According to PBEsol, a Ga dopant on an Ag site in cubic Ag3Pt (Pm-3m) (substitution level 1/24) has a substitution energy E_sub of -1.3 eV.
At the r²SCAN+rVV10 level, a vanadium dopant on a Pt site (site 1 of 3) in tetragonal AlPt3 (P4/mbm) (substitution level 1/24) (remark: doubtful: the cell's symmetry or starting geometry may have kept it from a lower structure) shows a substitution energy E_sub of 0.0 eV.
According to HSE06+D3(BJ), a N dopant on a S site (site 3 of 5) in trigonal W3NbS5Te3 (P3m1) (substitution level 1/15) (remark: doubtful: the cell isn't fully relaxed) has a substitution energy E_sub of 2.3 eV.
At the r²SCAN+D3(BJ) level, La substituting for Hf in HfCl2Br2 (P2/c) (1 in 6) shows a substitution energy E_sub of 0.3 eV.
At the r²SCAN+D3(BJ)-ATM+SOC level, a Sc dopant on a Ca site in tetragonal ordered Sr0.5Ca0.5RhGe (P4mm) (substitution level 1/4) shows a substitution energy E_sub of -0.1 eV.
According to HSE06, a Rh dopant on a Ni site in 2H-barium nickelate (substitution level 1/6) has a substitution energy E_sub of 0.5 eV.
At the MACE-MPA-0+D3(BJ) (machine-learned potential) level, Ge substituting for Al in LiCuAl2Se4 (I-42m) (1 in 8) shows a substitution energy E_sub of 2.0 eV.
According to HSE06+D3(BJ), a Ta dopant on a Nb site in trigonal NbHfTe4 (P-3m1) (substitution level 1/4) (remark: doubtful: it includes the strain energy of another functional's geometry) has a substitution energy E_sub of 0.2 eV.
According to rMS-RPBEl, a Ba dopant on a K site (12-fold site) in rhombohedral Tl13Na3K8 (R-3m) (substitution level 1/8) (remark: doubtful: it includes the strain energy of another functional's geometry) has a substitution energy E_sub of -0.6 eV.
According to r²SCAN+SOC, Nb substituting for Ti in TiMoSi (P31m) (1 in 9) has a substitution energy E_sub of 0.1 eV.
According to rVV10, an O dopant on a F site (site 6 of 6) in triclinic ZnAs2F12 (P-1) (substitution level 1/36) has a substitution energy E_sub of 3.2 eV.
At the r²SCAN+rVV10 level, In substituting for Pb (site 1 of 6) in Pb6SSe2Te3 (P3m1) (1 in 18) shows a substitution energy E_sub of 0.7 eV.